| formula | symmetry | method | remark | result |
|---|---|---|---|---|
| RbBaTaS4 | Pnma | r²SCAN+rVV10 | - | b-axis electron effective mass 1.1 m_e; effective mass of electrons along the crystallographic c axis 3.7 m_e; me* along a 6.7 m_e |
| TlCaZrF₇ (thallium calcium zirconium fluoride) | Cmcm, no. 63 | DFT-r2SCAN | - | hole effective mass along b 4.0 m_e; mh* (∥ c) 9.8 m_e; hole effective mass along the a axis 11 m_e |
| C6H14Cl2N2O2Pt | Pc | r²SCAN+rVV10 shifted to the HSE06 gap | - | index of refraction for 589 nm light polarized perpendicular to the bc-plane 1.70; nb(589 nm) 1.78; index of refraction along c at a wavelength of 589 nm 1.87 |
| C₄H₁₄ClErO₉ | C2/c, no. 15 | r²SCAN+rVV10 | 4f levels left out | theoretical volume deformation potential of the minimum direct band gap -0.13 eV; incompressibility K 30.4 GPa |
| KBiP₂S₆ | P2₁, no. 4 | DFT-r2SCAN | - | B/G ratio 1.71; speed of longitudinal sound waves 2.92 km s⁻¹; sound velocity vT (shear mode) 1.67 km s⁻¹; average elastic wave velocity vm 1.86 km s⁻¹; Debye temperature 189 K; minimal lattice thermal conductivity (k_min) 0.41 W/m·K |
| TlAgSnBr₆ (thallium silver tin bromide) | P3̄1c, no. 163 | r²SCAN+rVV10 | - | energy above the ground-state hull 55 meV/atom; energy of cohesion 2.69 eV per atom; ρ_calc 5.04 g/cm³; energy of formation including the spin-orbit interaction -0.682 eV per atom |
| TaNbPdPt intermetallic | P4mm, no. 99 | DFT-r2SCAN | - | interband ε2 averaged over 800–2500 nm 34 |
| Na3BiCl6 | R-3 | r²SCAN with spin–orbit coupling | - | SOC-induced valence-band spin splitting 0.00 meV; linear spin-splitting coefficient for holes 0.00 eV Å; energy separation of the spin-split conduction bands 0.00 meV; spin-splitting coefficient α for conduction electrons 0.00 eV Å |
| MgMn₃CrO₈ (magnesium manganese chromium oxide) | C2/m, no. 12 | DFT-HSE06 | - | theoretical smallest direct gap 2.39 eV |
| Hf₂Nb₂Rh intermetallic | I4/mmm, no. 139 | DFT-r2SCAN | - | average volume per atom 18.3 Å³/atom |
| Pt₃In₂Bi intermetallic | Cmcm, no. 63 | DFT-r2SCAN | - | spectral width of the hyperbolic regime 0.00 eV; interband ε2 averaged over 800–2500 nm 49 |
| BaLaBiFeO₆ | Cm, no. 8 | r²SCAN+U | - | minimum Fe–O interatomic distance 2.00 Å; minimum Bi–O interatomic distance 2.18 Å; minimum La–O interatomic distance 2.44 Å; minimum Ba–O interatomic distance 2.61 Å |
| Mg₂AuIn intermetallic | P4/mmm, no. 123 | DFT-r2SCAN | metallic, and in good metals electrons carry most of the heat | B/G ratio 3.04; speed of longitudinal sound waves 3.41 km s⁻¹; sound velocity vT (shear mode) 1.63 km s⁻¹; average elastic wave velocity vm 1.83 km s⁻¹; Debye temperature 201 K; minimal lattice thermal conductivity (k_min) 0.50 W/m·K |
| skutterudite Co₂Ge₃Se₃ | - | r²SCAN with spin–orbit coupling | - | SOC-induced valence-band spin splitting 0.00 meV; linear spin-splitting coefficient for holes 0.00 eV Å; energy separation of the spin-split conduction bands 0.00 meV; spin-splitting coefficient α for conduction electrons 0.00 eV Å |
| Fr₂NbBr₅Cl | I4mm, no. 107 | r²SCAN+rVV10 | - | average volume per atom 34.7 Å³/atom |
| GdThAu2 | Pmn21 | DFT-r2SCAN | - | 5f-projected electron count per Th site in the occupied bands 0.5; thorium 5f band centre (filled states only, Fermi level at zero) -2.17 eV; 5d-projected electron count per Au site in the occupied bands 9.5; gold 5d band centre (filled states only, Fermi level at zero) -5.32 eV |
| ordered Ta₀.₅Nb₀.₅Au | Pmma, no. 51 | DFT-r2SCAN | - | reflectance (λ = 450 nm) 56 %; reflectance (λ = 550 nm) 58 %; reflectance (λ = 633 nm) 57 %; reflectance (λ = 650 nm) 58 % |
| L21 Pd₂MnIn | - | DFT-r2SCAN | - | average net Bader charge per Pd atom -0.72 e; average net Bader charge per Mn atom 0.87 e; average net Bader charge per In atom 0.58 e |
| C12H18N4O | P-1 | r²SCAN+rVV10 | - | electron effective mass me* (14° off the b-axis) 2.0 m_e; effective electron mass at 17° to the c direction 8.7 m_e; me* at 11° from the (100) plane normal 12 m_e |
| Sc₄Ru₂Sn₅ intermetallic | P2/m, no. 10 | DFT-r2SCAN | - | stiffness matrix element C46 -0.7 GPa |
| C₇H₉BrClNO₄ | P1̄, no. 2 | r²SCAN+rVV10 | - | me* at 23° from the (100) plane normal 2.9 m_e; conduction-band effective mass at 10° from [11̄0] 3.9 m_e |
| NiC₄N₆ | P4₂/mnm, no. 136 | DFT-r2SCAN | - | electron effective mass in the ab plane 2.7 m_e; effective mass of electrons along the crystallographic c axis 2.8 m_e |
| NbAsO4 | Pna21 | DFT-HSE06 | - | theoretical VBM–CBM gap 4.17 eV |
| Cs₂Ni₂PtSe₄ (cesium nickel platinum selenide) | Fmmm, no. 69 | r²SCAN+rVV10 | - | 5p-projected electron count per Cs site in the occupied bands 6.0; DOS-weighted average of E − E_VBM over occupied Cs 5p states -8.99 eV; 3d-projected electron count per Ni site in the occupied bands 8.8; DOS-weighted average of E − E_VBM over occupied Ni 3d states -1.30 eV; 5d-projected electron count per Pt site in the occupied bands 8.8; DOS-weighted average of E − E_VBM over occupied Pt 5d states -2.77 eV |